Compound	Space group	Case	Method	Remark	me* [m_e]
TeSeO4	C2221	-	DFT (LDA)	-	0.92
monoclinic Li2 O3 Ta1	#12	-	LAK	-	1.80
trigonal Cd2 Cs1 P2 Rb1	#164	-	DFT (r2SCAN)	-	0.08
monoclinic Be2 S3 Te1 Zn2	#8	-	DFT-PBEsol	-	0.22
monoclinic C3N2H4I	#12	nanosheet, layer count 2	DFT (LDA)	-	5.41
triclinic Ba1 Bi2 F12	#2	nanosheet, 1-layer-thick film	HISS	-	1.25
monoclinic Bi2 I2 S1 Te1	#6	-	DFT (LDA)	-	0.24
triclinic Au2 N4 Se1 Te1	#1	-	HSE06+D3(BJ)	-	0.74
orthorhombic S3 Ti1	#63	nanosheet, layer count 2	revTPSS	doubtful: the gap is so narrow that the bands may be inverted	0.56
tetragonal As2 Ba4 Cs3 Rb1 Sb2	#107	-	DFT (r2SCAN)	-	0.30
Si3CO8	C2	-	mTASK	-	0.64
orthorhombic Al1 Ga1 N5 Sc3	#44	-	r2SCAN+D3(BJ)-ATM	-	0.37